Simulation summary

PBEsol + non-self-consistent spin-orbit coupling on rescaled r2SCAN geometries gives Rh (Fm-3m) (remark: not checked against measurements) an area-normalized bulk ballistic conductance G_bal/A along [1-10] at 300 K of 2.28 ×10¹⁵ S/m². r2SCAN meta-GGA predicts that Al1 Ru1 (Pm-3m) (remark: not checked against measurements) has an area-normalized bulk ballistic conductance G_bal/A along [111] at 300 K of 1.39 ×10¹⁵ S/m². RPBE on rescaled r2SCAN geometries predicts that Al3 Sc1 (Pm-3m) (remark: not checked against measurements) has an area-normalized bulk ballistic conductance G_bal/A along [100] at 300 K of 0.574 ×10¹⁵ S/m². PBEsol + non-self-consistent spin-orbit coupling predicts that Pt (Fm-3m) (remark: not checked against measurements) has an area-normalized bulk ballistic conductance G_bal/A along [100] at 300 K of 1.76 ×10¹⁵ S/m². PBEsol + non-self-consistent spin-orbit coupling on rescaled r2SCAN geometries predicts that Nb (Im-3m) (remark: not checked against measurements) has an area-normalized bulk ballistic conductance G_bal/A along [100] at 300 K of 1.97 ×10¹⁵ S/m². PBEsol + non-self-consistent spin-orbit coupling on rescaled r2SCAN geometries predicts that Nb1 Si2 (P6_222) (remark: not checked against measurements) has an area-normalized bulk ballistic conductance G_bal/A along [10-10] at 300 K of 0.349 ×10¹⁵ S/m². RPBE on rescaled r2SCAN geometries predicts that Cu (Fm-3m) (remark: not checked against measurements) has an area-normalized bulk ballistic conductance G_bal/A along [001] at 300 K of 1.05 ×10¹⁵ S/m². r2SCAN on rescaled PBEsol geometries gives CoAl (Pm-3m) (remark: not checked against measurements) an area-normalized bulk ballistic conductance G_bal/A along [010] at 300 K of 0.416 ×10¹⁵ S/m². PBEsol + non-self-consistent spin-orbit coupling on rescaled r2SCAN geometries predicts that Mo (Im-3m) (remark: not checked against measurements) has an area-normalized bulk ballistic conductance G_bal/A along [1-21] at 300 K of 1.27 ×10¹⁵ S/m². r2SCAN meta-GGA gives Al2 Cu1 (I4/mcm) (remark: not checked against measurements) an area-normalized bulk ballistic conductance G_bal/A along [100] at 300 K of 0.928 ×10¹⁵ S/m². RPBE on rescaled r2SCAN geometries gives Ta (Im-3m) (remark: not checked against measurements) an area-normalized bulk ballistic conductance G_bal/A along [100] at 300 K of 1.74 ×10¹⁵ S/m². RPBE on rescaled r2SCAN geometries predicts that Au (Fm-3m) (remark: not checked against measurements) has an area-normalized bulk ballistic conductance G_bal/A along [10-1] at 300 K of 0.873 ×10¹⁵ S/m². r2SCAN meta-GGA predicts that Al1 Ir1 (Pm-3m) (remark: not checked against measurements) has an area-normalized bulk ballistic conductance G_bal/A along [011] at 300 K of 0.306 ×10¹⁵ S/m². r2SCAN meta-GGA predicts that P1 Ta1 (I4_1md) (remark: not checked against measurements) has an area-normalized bulk ballistic conductance G_bal/A along [100] at 300 K of 0.0511 ×10¹⁵ S/m². PBEsol + non-self-consistent spin-orbit coupling on rescaled r2SCAN geometries predicts that W (Im-3m) (remark: not checked against measurements) has an area-normalized bulk ballistic conductance G_bal/A along [011] at 300 K of 0.824 ×10¹⁵ S/m². RPBE on rescaled r2SCAN geometries predicts that TiSi2 (Fddd) (with a the shortest axis and c the longest) (remark: not checked against measurements) has an area-normalized bulk ballistic conductance G_bal/A along [010] at 300 K of 0.585 ×10¹⁵ S/m². r2SCAN meta-GGA predicts that Mo1 Si2 (I4/mmm) (remark: not checked against measurements) has an area-normalized bulk ballistic conductance G_bal/A along [001] at 300 K of 0.120 ×10¹⁵ S/m². RPBE on rescaled r2SCAN geometries gives Si2 W1 (I4/mmm) (remark: not checked against measurements) an area-normalized bulk ballistic conductance G_bal/A along [110] at 300 K of 0.133 ×10¹⁵ S/m². PBEsol + non-self-consistent spin-orbit coupling on rescaled r2SCAN geometries gives Mo3 Si1 (Pm-3n) (remark: not checked against measurements) an area-normalized bulk ballistic conductance G_bal/A along [010] at 300 K of 0.805 ×10¹⁵ S/m².